DFT results

Crystal	Space group	System	Theory	Result
Ba-La-Fe compound BaLaFe7	No. 166	transition: Curie	PBE force theorem, mean field	Curie temperature TC in the mean-field approximation (force theorem) 1446 K
barium magnesium cadmium telluride (BaMg2Cd2Te5)	No. 115	-	DFT-PBEsol	theoretical direct band gap 1.28 eV
Li6Y3Si5	Immm	-	DFT-PBE	net spin moment 0.0 Bohr magnetons per atom
thallium niobium sulfide (Tl3NbS4)	No. 217	-	r²SCAN+rVV10	modulus of rigidity 7 GPa; elastic modulus (E) 19 GPa